Simulation summary

compound	symmetry	experimental value	functional	modulus of elasticity in shear [GPa]	Young's modulus E [GPa]
AgMg2InS4 (silver magnesium indium sulfide)	Cm, #8	-	r²SCAN+rVV10	16	45
ScHf2Sn intermetallic	Cmcm, #63	-	r²SCAN	51	130
tolovkite (IrSbS)	P213	-	r²SCAN+rVV10	99	246
Zn4Al2O7	P63/mmc	-	r²SCAN	54	147
ClMnSbSe2	C2/m, #12	-	r²SCAN	19	47
hexagonal InNi3	-	-	r²SCAN	65	173
Ba3Y2O6 (barium yttrium oxide)	I4/mmm, #139	-	r²SCAN	37	99
Ti3Zn3N (titanium zinc nitride)	Fd-3m, #227	-	r²SCAN	101	247
AlPSZn	R3m, #160	-	r²SCAN+rVV10	44	112
MgNi3Si2 (magnesium nickel silicide)	P6_3/mmc, #194	-	PBEsol	72	185
beta-iron monoboride	-	Young's modulus 588.4 GPa (orthorhombic)	r²SCAN	165	402
tetradymite-type Hf2PTe2	-	-	r²SCAN+rVV10	30	74